Simulation summary

K3NaS4O10 (Pm)
functional: MACE-MPA-0 (machine-learned potential)
remark: doubtful: it relaxed to a cell whose proportions differ from the given one's by over 8%
maximum zone-centre phonon frequency ω$_{max}$ of the modelled cell: 1108 cm⁻¹
ΔH$_{mix}$ relative to K$_{2}$S$_{2}$O$_{5}$ (P21/m) and Na$_{2}$S$_{2}$O$_{5}$ (P21/m): 2.898 meV per atom

NaH2N (Pmmn)
functional: r²SCAN+D4
maximum zone-centre phonon frequency ω$_{max}$ of the modelled cell: 3455 cm⁻¹

CdHg$_{3}$F$_{8}$ (Pm)
functional: r2SCAN
maximum zone-centre phonon frequency ω$_{max}$ of the modelled cell: 390.8 cm⁻¹
ΔH$_{mix}$ relative to HgF$_{2}$ (Pnma) and CdF$_{2}$ (Pnma): 1.408 meV per atom

FeIr$_{5}$ (Cmmm), -1.2% strain applied along the [100] axis
functional: PET-OMat-S (machine-learned potential)
maximum zone-centre phonon frequency ω$_{max}$ of the modelled cell: 212.9 cm⁻¹
E$_{strained}$ − E$_{unstrained}$: 2.071 meV per atom
uniaxial stress (tension positive): -3.968 GPa